Simulation summary

C on Al's site next to Ge on Al's site in alpha-Al2O3 (R-3c) (charge +1, spin 1/2, about C3 symmetry, nucleus: Al with 6 O at 1.84 to 1.97 Å, 2.84 Å from the atom with the most spin, mean of 3 alike) was studied in hybrid DFT (HSE06) (remark: the isotropic part lacks core polarization), where its ²⁷Al Fermi contact coupling A_iso equals 2.44 MHz and its ²⁷Al anisotropic hyperfine constant b (A∥ = a + 2b) equals 0.96 MHz.